Simulation summary

compound & system & method & remark & result \\
\hline
adsorbate-free α-quartz SiO$_{2}$(0001) terminated by siloxane bridges & etch step (*O)2SiF2 + HCl(g) → (*O)SiClF2 + *OH (HCl breaking the Si-O back bond; once the site has reacted with 2 HF), in-plane cell area of 1.44 nm² & r2SCAN+rVV10 & this method missed its lab check on barriers & activation barrier relative to the adsorbed reactants 1.18 eV; ΔE$_{TS}$ vs. isolated reactants 0.95 eV; back-reaction barrier 0.79 eV; overall barrier height (largest energy of any state relative to any preceding state) 1.18 eV \\
Si(100)-(2×1), with one H on each dimer atom & reaction Si-H* + Zr(NEtMe)4 → Si-NEtMe* + ZrH(NEtMe)3 (ligand's swap with surface hydrogen), 1.18 nm² cell & RPBE//r2SCAN+rVV10 & not checked against measurements; crowded by its periodic images; the saddle covers only part of the step & energy barrier relative to the adsorbed reactants 1.43 eV; ΔE$_{TS}$ (vs. separated reactants) 2.07 eV; reverse barrier from the adsorbed products 0.13 eV \\
Ge(100)-(2×1) passivated with one H per dimer atom (two per dimer) & etch step Br(g) → Br (on its neighbour Ge), with none of the surface's bonds parted (the first reaction of Br• near the Ge-Ge back bond of (*Ge)GeBr3; once the site has reacted with 2 HBr), cell area 1.28 nm² & HSE06-D3(BJ)//r2SCAN+rVV10 & this method missed its lab check on barriers; a barrierless path may exist; a lower path may exist; another bond may react more easily; its electronic state is in doubt; semilocal DFT tends to lower or remove radicals' barriers; the etchant has already bound at the start; the saddle may be that of another motion & activation barrier relative to the initial state 0.53 eV \\